First-principles data

When TiCo2NiSi5 (P3m1) is calculated with rev-vdW-DF2, the density of states within about 0.4 eV of the Fermi level is 0.426 states/eV per atom.

When Ba(K) in K2B2S7 (P-1) (1 in 8) is calculated with BLYP+D3(BJ) (remark: doubtful: it includes the strain energy of another functional's geometry), the substitution energy is -1.3 eV.